DFT results

[DFT-r2SCAN] Sr₂(O₂)F₂ (C2/m): density = 4.38 g/cm³, energy above competing phases = 22 meV/atom, cohesive energy = 4.98 eV/atom
[DFT-r2SCAN] Ga₁₆MoSi₁₅O₄₈ (P312): density = 4.30 g/cm³, energy above competing phases = 93 meV/atom, cohesive energy = 5.62 eV/atom
[r2SCAN+D4] Bi₇CdGe₈Te₂₀ (P3m1): density = 7.02 g/cm³, energy above competing phases = 60 meV/atom, states at Fermi level = 0.37 per eV per atom
[DFT-r2SCAN] ZrCd (P4/nmm): density = 7.75 g/cm³, energy above competing phases = 15 meV/atom, cohesive energy = 3.51 eV/atom, states at Fermi level = 0.70 per eV per atom
[DFT-r2SCAN] HgSb₂O₆ (P-31m): density = 7.50 g/cm³, energy above competing phases = -11 meV/atom, cohesive energy = 3.79 eV/atom
[DFT-r2SCAN] Rb₄ThO₄ (C2/m): density = 5.11 g/cm³, energy above competing phases = 15 meV/atom, cohesive energy = 4.41 eV/atom
[DFT-r2SCAN] MgNi₆Si₄ (R-3m): density = 6.32 g/cm³, energy above competing phases = 98 meV/atom, cohesive energy = 4.80 eV/atom, states at Fermi level = 0.46 per eV per atom
[r2SCAN+rVV10] HfVGe (P4/nmm): density = 10.25 g/cm³, energy above competing phases = -77 meV/atom, cohesive energy = 5.95 eV/atom, states at Fermi level = 0.39 per eV per atom
[DFT-r2SCAN] Ca₂AgSbO₆ (P2₁/c): density = 5.14 g/cm³, energy above competing phases = 44 meV/atom, cohesive energy = 4.63 eV/atom
[DFT-r2SCAN] Ti5WRe4 (R-3m): density = 12.83 g/cm³, energy above competing phases = 92 meV/atom, cohesive energy = 6.47 eV/atom, states at Fermi level = 1.08 per eV per atom
[DFT-r2SCAN] SrRh₂Si₉ (C2/c): density = 4.42 g/cm³, cohesive energy = 4.92 eV/atom
[DFT-r2SCAN] CuSF (P-1): density = 4.49 g/cm³, energy above competing phases = 49 meV/atom, cohesive energy = 3.52 eV/atom, states at Fermi level = 0.21 per eV per atom
[r2SCAN+rVV10] Hg₂ZnTe₂S (Cmc2₁): density = 7.23 g/cm³, energy above competing phases = 95 meV/atom, cohesive energy = 2.21 eV/atom
[DFT-r2SCAN] Hf₂AuSb₃ (P-4m2): density = 11.22 g/cm³, cohesive energy = 4.44 eV/atom, states at Fermi level = 0.47 per eV per atom
[r2SCAN+rVV10] MgCN₂ (magnesium cyanamide) (R-3m): density = 2.48 g/cm³, energy above competing phases = -324 meV/atom, cohesive energy = 5.57 eV/atom
[r2SCAN+rVV10] ordered ZnSe₀.₅S₀.₅ (P-4m2): density = 4.82 g/cm³, energy above competing phases = 10 meV/atom, cohesive energy = 3.18 eV/atom
[DFT-r2SCAN] La₁₂Y₁₁GaO₂₄(O₂)₁₂ (Cm): density = 5.70 g/cm³, energy above competing phases = 59 meV/atom, cohesive energy = 6.29 eV/atom
[DFT-r2SCAN] ScSnH (Cmcm): density = 5.60 g/cm³, energy above competing phases = 166 meV/atom, cohesive energy = 3.66 eV/atom, states at Fermi level = 0.26 per eV per atom
[DFT-r2SCAN] bcc sodium: density = 1.01 g/cm³, energy above competing phases = -1 meV/atom, cohesive energy = 1.08 eV/atom, states at Fermi level = 0.45 per eV per atom; vs lab value: density = 971 kg/m³ (293 K), cohesive energy = 26 kcal/mol (298 K)
[DFT-HSE06] Mn₁₆PdCr₇O₃₂ (P1): density = 5.05 g/cm³, energy above competing phases = 38 meV/atom
[DFT-r2SCAN] Tb5Ag2Bi (I4/mcm): density = 9.25 g/cm³, energy above competing phases = 16 meV/atom, states at Fermi level = 0.85 per eV per atom
[r2SCAN+U] Bi₂FeGaO₆ (R3): density = 8.58 g/cm³
[DFT-r2SCAN] Y4TlS2 (Cmcm): density = 5.89 g/cm³, energy above competing phases = 2 meV/atom, cohesive energy = 5.00 eV/atom, states at Fermi level = 0.61 per eV per atom
[DFT-PBEsol] ZrNiSi₂ (Cmcm): density = 5.96 g/cm³, energy above competing phases = 24 meV/atom, states at Fermi level = 0.22 per eV per atom
[r2SCAN+rVV10] LiVO₃ (lithium metavanadate) (P2₁/c): density = 3.09 g/cm³, energy above competing phases = 11 meV/atom, cohesive energy = 5.57 eV/atom; vs lab value: LiVO3 (C2/c): density = 3.005 g/cm³ (single crystal, Archimedes)
[DFT-r2SCAN] Lu₂RhAl₄Si₂ (I4/mmm): density = 6.36 g/cm³, energy above competing phases = -9 meV/atom, cohesive energy = 4.93 eV/atom, states at Fermi level = 0.25 per eV per atom
[DFT-r2SCAN] Y3ZnSi2 (Pnma): density = 4.73 g/cm³, energy above competing phases = 16 meV/atom, cohesive energy = 4.59 eV/atom, states at Fermi level = 0.44 per eV per atom
[DFT-r2SCAN] Y3VO6 (R-3): density = 5.06 g/cm³, energy above competing phases = 27 meV/atom, cohesive energy = 6.97 eV/atom
[DFT-r2SCAN] CaAgPO₄ (Cmcm): density = 4.49 g/cm³, energy above competing phases = 21 meV/atom, cohesive energy = 5.20 eV/atom
[r2SCAN+rVV10] CdUF₆ (Fm-3m): density = 4.55 g/cm³, energy above competing phases = 143 meV/atom, cohesive energy = 4.93 eV/atom
[DFT-r2SCAN] galenobismutite (PbBi₂S₄): density = 6.85 g/cm³, energy above competing phases = 0 meV/atom, cohesive energy = 3.24 eV/atom; vs lab value: density = 7.04 g/cm³ (galenabismuthite, 298 K)
[DFT-r2SCAN] delafossite CuRhO₂: density = 7.04 g/cm³, energy above competing phases = -36 meV/atom, cohesive energy = 4.54 eV/atom